Computed values

Calculations on the (100) surface of NbWSi4 [C2/m] (12.1 Å film) with DFT-PBE yield a N(E) within ~0.2 eV of E_F of 0.542 states/eV per atom.

Calculations on substitutional sulfur on the bromine site (SBr) in H2Cd2O2BrCl [P3m1] (x_S = 25%) with DFT-r2SCAN (remark: doubtful) yield a net spin magnetisation per cell of 1 Bohr magnetons and a maximum site-projected spin moment of 0.503 Bohr magnetons.

Calculations on AlGaLi2O4 [C2/m] with PBEsol+D3(BJ) (remark: doubtful: it includes the strain energy of another functional's geometry) yield a formation energy from the elements of -2.47 eV/atom.

With rev-vdW-DF2, we obtain for beta-MgCl2 a B_0 of 23 GPa.

Calculations on zincblende CdO with DFT-r2SCAN (remark: doubtful: it includes the strain energy of another functional's geometry) yield a formation energy from the elements of -1.15 eV/atom. Experiment gives CdO (Fm-3m) a formation enthalpy of -62.35 kcal/mol (298 K).

Calculations on h-MgO [P63/mmc] with DFT-HSE06 yield a calculated lowest direct band-gap energy E_dir of 4.843 eV. As measured, MgO (rock salt, Fm-3m) has a band gap of 7.7 eV.

Calculations on SnGeSi6O16 [Immm] with SevenNet-l3i5 (machine-learned potential) yield a G_H of 158.5 GPa, a Young's modulus E in the Hill approximation of 393.4 GPa, a highest phonon frequency at q = 0 for the cell used in the calculation of 916.9 cm⁻¹ and a mixing energy relative to GeSi3O8 and SnSi3O8 in the Cmmm structure of 6.885 meV atom⁻¹.

Calculations on a neutral vacant hafnium site (VHf) (7-fold site) in a sheet of Hf2Te3S3 (+1% in-plane biaxial strain, 32-atom supercell) with DFT-PBEsol yield a z_max − z_min of the atomic positions of 6.506 Å, a mean outward NN displacement Δr around the defect of -0.222 Å and a maximum change in position of a host atom of 1.117 Å.

With r²SCAN+rVV10, we obtain for substitutional ruthenium on the iron site (RuFe) (next to 4 Fe and 8 Pt) in Ni3Pt2Fe5 [P4/mmm] (x_Ru = 20%) a N(E) within ~0.4 eV of E_F of 0.785 states/eV per atom, a spin polarisation near the Fermi level of -36.27 %, a net spin magnetisation per cell of 14.81 Bohr magnetons and a maximum site-projected spin moment of 3.049 Bohr magnetons.

With DFT-PBEsol, we obtain for neutral antisite arsenic on the antimony sublattice (AsSb) (site 1 of 2) in Ga2AsSb [R3m] (32 atoms/cell) a N(E) within ~0.4 eV of E_F of 0.044 states/eV per atom.

Calculations on a neutral S vacancy (site 2 of 3) in TiSnS3Se [P3m1] (under +1.6% of biaxial strain in the (0001) plane, 24-atom cell) with DFT-HSE06 (remark: doubtful) yield a calculated widest band gap in the vicinity of the Fermi level of 0.746 eV.

With SevenNet-l3i5+D3(BJ) (machine-learned potential), we obtain for a two-dimensional (2D) nanosheet of α-GaGeTe (1 monolayer) a formation energy from the elements of -0.17 eV/atom.

Calculations on Bi5Si3 [Pm-3m] with revPBE (remark: doubtful: it includes the strain energy of another functional's geometry) yield a mixing energy relative to Si and Bi in the Pm-3m structure of 292.7 meV atom⁻¹.

With DFT-PBE, we obtain for Bi2Au [Fm-3m] a V/N of 29.6 Å³ per atom.

Calculations on the (110) InP surface (d_slab = 10.4 Å) with DFT-PBEsol yield an ionization potential of 5.18 eV. In the lab, it shows an ionisation energy of 5.69 eV ((110) face, photothreshold).

Calculations on B2 CoAl [Pm-3m] with DFT-PBE yield a N(E) within ~0.4 eV of E_F of 0.429 states/eV per atom.